perovskite CaTiO3 with 4 Nd for Ca and 4 Al for Ti in 8 formula units (one quasi-random cell, stress-free) was studied in r2SCAN+rVV10 (remark: not checked against measurements; the perovskite cell's tilts and polarity may come from its cation order), where its energy of formation from the perovskites, 0.5 CaTiO<sub>3</sub> + 0.5 NdAlO<sub>3</sub> equals 75.5 meV per formula unit.